Simulation summary

formula	symmetry	system	functional	remark	result
CaLaPd<sub>5</sub>P<sub>2</sub>	#123	strontium atom occupying a calcium lattice site (Sr<sub>Ca</sub>), site fraction 1/4	PBEsol	-	energy of substitution 0.67 eV
PdNiGe<sub>2</sub>	#11	(010) slab, 3.5 Å thick	HISS	doubtful: it includes the strain energy of another functional's geometry	surface energy per unit area 1.33 J/m²
Rb<sub>2</sub>AcOsO<sub>6</sub>	#225	-	HSE06	-	mean density of states in a window of roughly ±0.4 eV centred on E<sub>F</sub> 0.430 states/eV per atom
stannite-type Cu<sub>2</sub>ZnGeSe<sub>4</sub>	-	chromium atom occupying a germanium lattice site (Cr<sub>Ge</sub>), site fraction 1/4	r2SCAN	-	a 5.585 Å; unit-cell edge length c 11.12 Å; mean dopant–neighbour distance over the 4 closest atoms 2.385 Å; relative change in volume per atom -0.395 %
BaGaAl	#129	(100) slab, 4.4 Å thick	r2SCAN	-	ionization potential 2.74 eV
Pb<sub>3</sub>SSe<sub>2</sub>	#11	(010) slab, 8.5 Å thick	PBEsol	-	CBM depth below vacuum 3.58 eV
TaNb<sub>2</sub>Co<sub>9</sub>	-	film with its surfaces parallel to the (0001) planes, ≈12-Å-thick layer, indices in the ordered crystal's lattice basis	HSE06	doubtful	workfunction 4.89 eV
PS<sub>2</sub>	#164	-	r²SCAN+D3(BJ)	-	volume 17.8 Å³ per atom